DFT-r2SCAN gives PtCa2O4 (P-62m, hexagonal) a shear modulus of 69 GPa and a Young's modulus of 177 GPa.
r²SCAN+U gives Fe16CdGe7O32 (P-43m, cubic) a shear modulus of 65 GPa and a Young's modulus of 174 GPa.
DFT-r2SCAN predicts that NaCl-type lanthanum phosphide has a shear modulus of 48 GPa and a Young's modulus of 118 GPa.
r²SCAN+U predicts that OsNi13O14 (R-3, rhombohedral) has a shear modulus of 83 GPa and a Young's modulus of 221 GPa.
r²SCAN+rVV10 gives In3Sc7S12 (P2_1/m, monoclinic) a shear modulus of 27 GPa and a Young's modulus of 64 GPa.
r²SCAN+rVV10 gives LiB38N38 (P-3, trigonal) a shear modulus of 100 GPa and a Young's modulus of 245 GPa.
r²SCAN+rVV10 predicts that BiAu3Pt2Pd4 (I4/mmm, tetragonal) has a shear modulus of 46 GPa and a Young's modulus of 127 GPa.
DFT-r2SCAN predicts that Al3CuPd2Hf6 (R-3m, rhombohedral) has a shear modulus of 49 GPa and a Young's modulus of 132 GPa.
DFT-r2SCAN predicts that NbO(AsO4) (Pnma) has a shear modulus of 34 GPa and a Young's modulus of 82 GPa.
DFT-r2SCAN gives Pt2NiTa (Pmmn, orthorhombic) a shear modulus of 100 GPa and a Young's modulus of 266 GPa.
r²SCAN+rVV10 predicts that Hf3ScP4 (Pm-3m, cubic) has a shear modulus of 86 GPa and a Young's modulus of 216 GPa.
r²SCAN+U gives perovskite CrInO3 a shear modulus of 99 GPa and a Young's modulus of 257 GPa.
DFT-r2SCAN gives Al3IrTa2 (R-3m, rhombohedral) a shear modulus of 120 GPa and a Young's modulus of 300 GPa.
DFT-r2SCAN predicts that GaCu2S3 (Imm2, orthorhombic) has a shear modulus of 32 GPa and a Young's modulus of 85 GPa.
r²SCAN+rVV10 gives CdMgCu2Ag2Si2Te8 (P1, triclinic) a shear modulus of 18 GPa and a Young's modulus of 48 GPa.
DFT-r2SCAN predicts that Rh3Bi3O11 (Pn-3, cubic) has a shear modulus of 66 GPa and a Young's modulus of 174 GPa.